DFT results

compound  symmetry  system  theory  remark  Zr-91 spin-dipolar hyperfine constant A_dip (A∥ = A_iso + 2A_dip) [MHz]
monoclinic ZrO2  P21/c  Nb on Zr's site next to a vacancy of O, charge -1, spin 1, on the O site with 4 Zr at a mean 2.21 Å, about C1 symmetry, nucleus: Zr with 6 O at 2.08 to 2.20 Å, 3.31 Å from the atom with the most spin  r2SCAN on HSE06 geometries  hardly checked against measurements for such a metal; the isotropic part lacks core polarization; in a test radical the isotropic part was over 25% off the all-electron value  1.57